According to DFT (r2SCAN), Pt9AlSn2 [P4/mmm] has a lattice parameter a of 3.981 Å and a c-axis length of 11.95 Å.